DFT results

Vacancy-assisted rhenium migration in PtAl2 (space group Fm-3m, No. 225) (on the Al sublattice, in a pair with one Al vacancy) was studied in RPBE on r²SCAN geometries (remark: not checked against measurements; a structure wasn't relaxed in its final electronic state; activation energies built on it missed their lab check), where its activation energy for migration in three dimensions equals 2.14 eV and its E_saddle,max (solute hops) − E_min (solute–vacancy pair) equals 2.14 eV.